clean anatase-TiO$_2$(101) slab, intact adsorbed EtCOOH, coverage 0.86 × 10¹⁴ cm⁻²
functional: r²SCAN on r²SCAN+rVV10 geometries
E$_{vac}$(with adsorbate) − E$_{vac}$(without adsorbate): -0.69 eV

hydroxylated α-Al$_2$O$_3$(0001) (15.3 bridging OH/nm²), intact adsorbed In(acac)3, coverage 0.73 × 10¹⁴ cm⁻²
functional: r²SCAN on r²SCAN+rVV10 geometries
E$_{vac}$(with adsorbate) − E$_{vac}$(without adsorbate): -0.17 eV